First-principles data

Q: What does RPBE give for antimony grain-boundary diffusion along the CSL Σ5 (310)[001] symmetric tilt boundary in face-centred cubic rhodium (remark: the same calculation in r2SCAN missed its lab check)?
A: The E_seg relative to the most stable bulk Rh site (negative = bound) is -0.63 eV.